MgCu2-type ScNi2
functional: DFT (PBE)
wavenumber of the lowest-lying optical phonon at the Brillouin zone centre (negative if imaginary): 106.1 cm^-1

Zn2HfPbO6 in No. 146
functional: SevenNet-0 (machine-learned potential)
wavenumber of the lowest-lying optical phonon at the Brillouin zone centre (negative if imaginary): 59.33 cm^-1

SbAl2PAs2 in No. 44
functional: PET-MAD-S 1.6 (machine-learned potential)
wavenumber of the lowest-lying optical phonon at the Brillouin zone centre (negative if imaginary): 62.61 cm^-1

CuInTe2 in No. 156
functional: PET-MAD-S 1.6 (machine-learned potential)
wavenumber of the lowest-lying optical phonon at the Brillouin zone centre (negative if imaginary): 31.50 cm^-1

NaCuSe in P4/nmm, +2.4% uniaxial strain along [110]
functional: PET-MAD-S 1.6 (machine-learned potential)
wavenumber of the lowest-lying optical phonon at the Brillouin zone centre (negative if imaginary): 54.91 cm^-1

Rh2S3 in No. 167
functional: r2SCAN meta-GGA
wavenumber of the lowest-lying optical phonon at the Brillouin zone centre (negative if imaginary): 158.4 cm^-1

Be2GaN2Cl in No. 187
functional: DFT (PBE)
wavenumber of the lowest-lying optical phonon at the Brillouin zone centre (negative if imaginary): -214.5 cm^-1

Al6P2As3Sb in No. 8
functional: PET-MAD-S 1.6 (machine-learned potential)
wavenumber of the lowest-lying optical phonon at the Brillouin zone centre (negative if imaginary): 78.22 cm^-1